Be₂MgSeS₂ (space group Cc, no. 9), +2.4% [001] uniaxial strain by SG4 (remark: without LO-TO splitting) => top zone-centre optical mode 562 cm^-1
MoSi2-type AlAu₂, +0.5% equibiaxial strain in (001) by GGA-PBEsol => volume 16 Å³/atom